Computed values

A Si dangling bond (backed by three Si, a model of the Pb1 centre) near the interface of interface between SiO2 and Si(001) in model 2 (1.1 Å from interface 2 on the Si side) was studied in HSE06 (remark: one site in one model; this method failed its lab check), where its vertical (Franck–Condon) transition level from charge state +1 to 0, above EV of Si equals 0.30 eV, its reorganisation energy released in charge state 0 after vertical charge transition from +1 equals 0.25 eV, its vertical (Franck–Condon) transition level from charge state 0 to +1, above EV of Si equals -0.18 eV, its reorganisation energy released in charge state +1 after vertical charge transition from 0 equals 0.23 eV and its configuration-coordinate difference ΔQ between the +1 and 0 charge states equals 2.2 amu^½ Å.

Within HSE06, V_N near the Si4O5N2/Si(001) interface (site with 3 bonded Si neighbours, 0.6 Å into Si from interface 1) (remark: one site in one model; the carrier is trapped on other atoms nearby; this method missed its lab check) is found to have a vertical (Franck–Condon) transition level from charge state +1 to 0, above EV of Si of 0.34 eV, a reorganisation energy released in charge state 0 after vertical charge transition from +1 of 0.27 eV and a configuration-coordinate difference ΔQ between the +1 and 0 charge states of 2.4 amu^½ Å.